According to r2SCAN+rVV10, rhombohedral BaTiO₃ has a dn_avg/dP of 13.26 10⁻³ per GPa, a maximum stress-optic coefficient of 79.93 per TPa, a maximum acousto-optic figure of merit M_2 for longitudinal waves of 31.06 10⁻¹⁵ s³/kg and a max. Brillouin FOM (n⁷p²/ρv) of 1279 10⁻⁹ m² s/kg.

According to r2SCAN+rVV10, the cesium mercury chloride CsHg₂Cl₅ (P2₁/m, monoclinic) has a dn_avg/dP of 47.03 10⁻³ per GPa, a maximum stress-optic coefficient of 59.2 per TPa, a maximum acousto-optic figure of merit M_2 for longitudinal waves of 141.61 10⁻¹⁵ s³/kg and a max. Brillouin FOM (n⁷p²/ρv) of 899.7 10⁻⁹ m² s/kg.

At the r2SCAN+rVV10 level, NaBiW2O8 (P-1) shows a dn_avg/dP of 14.23 10⁻³ per GPa, a maximum stress-optic coefficient of 13.9 per TPa, a maximum acousto-optic figure of merit M_2 for longitudinal waves of 17.42 10⁻¹⁵ s³/kg and a max. Brillouin FOM (n⁷p²/ρv) of 449 10⁻⁹ m² s/kg.

According to r2SCAN, Na3Al3W2O12 (Ia-3d) has a dn_avg/dP of 1.45 10⁻³ per GPa, a maximum stress-optic coefficient of 3.87 per TPa, a maximum acousto-optic figure of merit M_2 for longitudinal waves of 0.42 10⁻¹⁵ s³/kg and a max. Brillouin FOM (n⁷p²/ρv) of 33.0 10⁻⁹ m² s/kg.

At the r2SCAN level, Ba(IO3)2 (C2/c) shows a dn_avg/dP of 41.26 10⁻³ per GPa, a maximum stress-optic coefficient of 51.54 per TPa, a maximum acousto-optic figure of merit M_2 for longitudinal waves of 69.77 10⁻¹⁵ s³/kg and a max. Brillouin FOM (n⁷p²/ρv) of 662.7 10⁻⁹ m² s/kg.

According to r2SCAN+rVV10, B2 KI has a dn_avg/dP of 29.16 10⁻³ per GPa, a maximum stress-optic coefficient of 3.00 per TPa, a maximum acousto-optic figure of merit M_2 for longitudinal waves of 16.16 10⁻¹⁵ s³/kg and a max. Brillouin FOM (n⁷p²/ρv) of 188.2 10⁻⁹ m² s/kg.

According to r2SCAN+rVV10, TlVCl6 (C2/c) has a dn_avg/dP of 130.78 10⁻³ per GPa, a maximum stress-optic coefficient of 255.72 per TPa, a maximum acousto-optic figure of merit M_2 for longitudinal waves of 1381.9 10⁻¹⁵ s³/kg and a max. Brillouin FOM (n⁷p²/ρv) of 6112 10⁻⁹ m² s/kg.

At the r2SCAN+rVV10 level, Hf(TeO₃)₂ (P2₁, monoclinic) shows a dn_avg/dP of 37.34 10⁻³ per GPa, a maximum stress-optic coefficient of 26.44 per TPa, a maximum acousto-optic figure of merit M_2 for longitudinal waves of 96.10 10⁻¹⁵ s³/kg and a max. Brillouin FOM (n⁷p²/ρv) of 897.9 10⁻⁹ m² s/kg.

At the r2SCAN+rVV10 level, YAsO3 (P21/c) shows a dn_avg/dP of 11.12 10⁻³ per GPa, a maximum acousto-optic figure of merit M_2 for longitudinal waves of 12.00 10⁻¹⁵ s³/kg and a max. Brillouin FOM (n⁷p²/ρv) of 339 10⁻⁹ m² s/kg.

At the r2SCAN level, ordered Hf₀.₅Zr₀.₅Cl₄ (C2, monoclinic) shows a dn_avg/dP of 53.53 10⁻³ per GPa, a maximum stress-optic coefficient of 14.72 per TPa, a maximum acousto-optic figure of merit M_2 for longitudinal waves of 92.14 10⁻¹⁵ s³/kg and a max. Brillouin FOM (n⁷p²/ρv) of 757.3 10⁻⁹ m² s/kg.

According to r2SCAN, SrCN₂ (Pnnm, orthorhombic) has a dn_avg/dP of 7.60 10⁻³ per GPa, a maximum stress-optic coefficient of 50.57 per TPa, a maximum acousto-optic figure of merit M_2 for longitudinal waves of 9.87 10⁻¹⁵ s³/kg and a max. Brillouin FOM (n⁷p²/ρv) of 391.1 10⁻⁹ m² s/kg.

According to r2SCAN+rVV10, the lanthanum aluminum nitride LaAlN₂ (I4̄2d, tetragonal) has a dn_avg/dP of 2.00 10⁻³ per GPa, a maximum stress-optic coefficient of 8.36 per TPa, a maximum acousto-optic figure of merit M_2 for longitudinal waves of 1.75 10⁻¹⁵ s³/kg and a max. Brillouin FOM (n⁷p²/ρv) of 109 10⁻⁹ m² s/kg.

At the r2SCAN+rVV10 level, SiS₂ (Pna2₁, orthorhombic) shows a dn_avg/dP of 33.19 10⁻³ per GPa, a maximum stress-optic coefficient of 21.75 per TPa, a maximum acousto-optic figure of merit M_2 for longitudinal waves of 38.18 10⁻¹⁵ s³/kg and a max. Brillouin FOM (n⁷p²/ρv) of 1380 10⁻⁹ m² s/kg.

At the r2SCAN level, CsNa2Sn2Cl7 (Fmm2) shows a dn_avg/dP of 130.02 10⁻³ per GPa, a maximum stress-optic coefficient of 119.79 per TPa, a maximum acousto-optic figure of merit M_2 for longitudinal waves of 550.93 10⁻¹⁵ s³/kg and a max. Brillouin FOM (n⁷p²/ρv) of 8085.4 10⁻⁹ m² s/kg.

At the r2SCAN+rVV10 level, the copper tungsten sulfide Cu₂WS₄ (P4̄2c, tetragonal) shows a dn_avg/dP of 42.43 10⁻³ per GPa, a maximum stress-optic coefficient of 17.6 per TPa, a maximum acousto-optic figure of merit M_2 for longitudinal waves of 66.94 10⁻¹⁵ s³/kg and a max. Brillouin FOM (n⁷p²/ρv) of 1404 10⁻⁹ m² s/kg.

According to r2SCAN+rVV10, Tl₅SrTiVS₈ (P2, monoclinic) has a dn_avg/dP of 55.34 10⁻³ per GPa, a maximum acousto-optic figure of merit M_2 for longitudinal waves of 210.59 10⁻¹⁵ s³/kg and a max. Brillouin FOM (n⁷p²/ρv) of 4250 10⁻⁹ m² s/kg.

According to r2SCAN, the calcium scandium oxide CaSc₂O₄ (Fd3̄m, cubic) has a dn_avg/dP of 0.63 10⁻³ per GPa, a maximum stress-optic coefficient of 2.84 per TPa, a maximum acousto-optic figure of merit M_2 for longitudinal waves of 0.18 10⁻¹⁵ s³/kg and a max. Brillouin FOM (n⁷p²/ρv) of 23.6 10⁻⁹ m² s/kg.

At the r2SCAN+rVV10 level, the rubidium thallium phosphide Rb₂TlP₇ (P1, triclinic) shows a dn_avg/dP of 104.44 10⁻³ per GPa, a maximum acousto-optic figure of merit M_2 for longitudinal waves of 468.92 10⁻¹⁵ s³/kg and a max. Brillouin FOM (n⁷p²/ρv) of 4807.5 10⁻⁹ m² s/kg.

At the r2SCAN level, BaY2O4 (Pnma) shows a dn_avg/dP of 1.91 10⁻³ per GPa, a maximum stress-optic coefficient of 1.33 per TPa, a maximum acousto-optic figure of merit M_2 for longitudinal waves of 0.30 10⁻¹⁵ s³/kg and a max. Brillouin FOM (n⁷p²/ρv) of 21.5 10⁻⁹ m² s/kg.

According to r2SCAN+rVV10, the thallium lanthanum sulfide Tl₃LaS₃ (P2₁/m, monoclinic) has a dn_avg/dP of 123.31 10⁻³ per GPa, a maximum acousto-optic figure of merit M_2 for longitudinal waves of 898.00 10⁻¹⁵ s³/kg and a max. Brillouin FOM (n⁷p²/ρv) of 5070.4 10⁻⁹ m² s/kg.

According to r2SCAN, TiSnO4 (I41md) has a dn_avg/dP of -2.21 10⁻³ per GPa, a maximum stress-optic coefficient of 11.3 per TPa, a maximum acousto-optic figure of merit M_2 for longitudinal waves of 2.99 10⁻¹⁵ s³/kg and a max. Brillouin FOM (n⁷p²/ρv) of 161.3 10⁻⁹ m² s/kg.

At the r2SCAN+rVV10 level, DyInI₃Br (P2₁/c, monoclinic) shows a dn_avg/dP of 97.58 10⁻³ per GPa, a maximum stress-optic coefficient of 82.8 per TPa, a maximum acousto-optic figure of merit M_2 for longitudinal waves of 250.90 10⁻¹⁵ s³/kg and a max. Brillouin FOM (n⁷p²/ρv) of 2029.6 10⁻⁹ m² s/kg.

According to r2SCAN+rVV10, the lead indium sulfide PbIn₂S₄ (Pnma, orthorhombic) has a dn_avg/dP of 14.44 10⁻³ per GPa, a maximum stress-optic coefficient of 67.25 per TPa, a maximum acousto-optic figure of merit M_2 for longitudinal waves of 130.62 10⁻¹⁵ s³/kg and a max. Brillouin FOM (n⁷p²/ρv) of 277 10⁻⁹ m² s/kg.

At the r2SCAN+rVV10 level, ScOBr (Pmmn, orthorhombic) shows a dn_avg/dP of 32.75 10⁻³ per GPa, a maximum stress-optic coefficient of 22.79 per TPa, a maximum acousto-optic figure of merit M_2 for longitudinal waves of 97.95 10⁻¹⁵ s³/kg and a max. Brillouin FOM (n⁷p²/ρv) of 532 10⁻⁹ m² s/kg.

According to r2SCAN+rVV10, Rb₂SnBr₂F₂ (Pnma, orthorhombic) has a dn_avg/dP of 39.75 10⁻³ per GPa, a maximum stress-optic coefficient of 24.6 per TPa, a maximum acousto-optic figure of merit M_2 for longitudinal waves of 46.47 10⁻¹⁵ s³/kg and a max. Brillouin FOM (n⁷p²/ρv) of 394.8 10⁻⁹ m² s/kg.

According to r2SCAN+rVV10, ordered Mg₀.₁₂₅Zn₀.₈₇₅Te (F4̄3m, cubic) has a dn_avg/dP of -3.10 10⁻³ per GPa, a maximum stress-optic coefficient of 31.69 per TPa, a maximum acousto-optic figure of merit M_2 for longitudinal waves of 9.50 10⁻¹⁵ s³/kg and a max. Brillouin FOM (n⁷p²/ρv) of 25.0 10⁻⁹ m² s/kg.

According to r2SCAN, the sodium copper aluminum telluride NaCuAl₂Te₄ (C2/m, monoclinic) has a dn_avg/dP of 42.19 10⁻³ per GPa, a maximum stress-optic coefficient of 96.96 per TPa, a maximum acousto-optic figure of merit M_2 for longitudinal waves of 247.64 10⁻¹⁵ s³/kg and a max. Brillouin FOM (n⁷p²/ρv) of 1600.2 10⁻⁹ m² s/kg.

According to r2SCAN+rVV10, CsGeH₃ (P2₁/m, monoclinic) has a dn_avg/dP of 65.47 10⁻³ per GPa, a maximum stress-optic coefficient of 20.7 per TPa, a maximum acousto-optic figure of merit M_2 for longitudinal waves of 116.94 10⁻¹⁵ s³/kg and a max. Brillouin FOM (n⁷p²/ρv) of 922.6 10⁻⁹ m² s/kg.

According to r2SCAN+rVV10, Cd2ZnTe3 (P42/mmc) has a dn_avg/dP of -15.07 10⁻³ per GPa, a maximum stress-optic coefficient of 187.44 per TPa, a maximum acousto-optic figure of merit M_2 for longitudinal waves of 53.21 10⁻¹⁵ s³/kg and a max. Brillouin FOM (n⁷p²/ρv) of 371.6 10⁻⁹ m² s/kg.

According to r2SCAN+rVV10, InOBr (I4/m, tetragonal) has a dn_avg/dP of 6.21 10⁻³ per GPa, a maximum stress-optic coefficient of 19.64 per TPa, a maximum acousto-optic figure of merit M_2 for longitudinal waves of 13.58 10⁻¹⁵ s³/kg and a max. Brillouin FOM (n⁷p²/ρv) of 240 10⁻⁹ m² s/kg.

At the r2SCAN+D4 level, tetragonal scheelite BiVO₄ shows a dn_avg/dP of 6.13 10⁻³ per GPa, a maximum stress-optic coefficient of 23.2 per TPa, a maximum acousto-optic figure of merit M_2 for longitudinal waves of 7.74 10⁻¹⁵ s³/kg and a max. Brillouin FOM (n⁷p²/ρv) of 546.4 10⁻⁹ m² s/kg.

At the r2SCAN+rVV10 level, the yttrium indium sulfide YInS₂ (R3̄m, rhombohedral) shows a dn_avg/dP of 36.56 10⁻³ per GPa, a maximum stress-optic coefficient of 35.88 per TPa, a maximum acousto-optic figure of merit M_2 for longitudinal waves of 77.73 10⁻¹⁵ s³/kg and a max. Brillouin FOM (n⁷p²/ρv) of 4891 10⁻⁹ m² s/kg.